formula & functional & log10 of the high-pressure-limit rate constant (cm³ molecule⁻¹ s⁻¹) at 100 °C & log10 of the high-pressure-limit rate constant (cm³ molecule⁻¹ s⁻¹) at 200 °C & log10 of the high-pressure-limit rate constant (cm³ molecule⁻¹ s⁻¹) at 300 °C & log10 of the high-pressure-limit rate constant (cm³ molecule⁻¹ s⁻¹) at 400 °C \\
\hline
gas-phase abstraction reaction of SiH(CH$_{3}$)$_{3}$ with NH$_{2}$ to give Si(CH$_{3}$)$_{3}$ and NH$_{3}$ & transition-state theory with Eckart tunneling on ωB97M-V//ωB97X-D3(BJ) & -14.5 & -14.0 & -13.6 & -13.3 \\